formula	case	method	remark	lattice thermal conductivity κL at 300 K in the mass-only approximation for defect scattering [W/m-K]
AlAs	C atom occupying an As lattice site, charge -1, no free-carrier scattering, 1e20 defects/cm³	PBEsol (partly with r²SCAN force constants) + T-matrix and Boltzmann transport	the same calculation in r2SCAN missed its lab check on dopants that give free carriers	47.0